r²SCAN gives Ni3Sc/a-HfO2 (remark: a learned potential made the glass; this method failed a lab check: effective work function on HfO₂) an effective work function (EWF) of 3.868 eV.